First-principles data

Crystal & Symmetry & Case & Theory & Remark & Result \\
\hline
GeSSe & - & isolated sheet, +1.6% biaxial strain in its plane & DFT (PBE) & doubtful & ionization potential 5.99 eV \\
NiPdPt2Si4 & #6 & at 5 GPa & MACE-MPA-0 (machine-learned potential) & - & volume 14.0 Å³ per atom \\
rhombohedral aluminum carbide & - & -1.5% biaxial strain in the (0001) plane & DFT (PBEsol) & - & static dielectric constant 16.4 \\
Pt2MoTaSe8 & #187 & +1.6% uniaxial strain along [1-100] & SCAN & - & density of states within about 0.4 eV of the Fermi level 0.509 states/eV per atom \\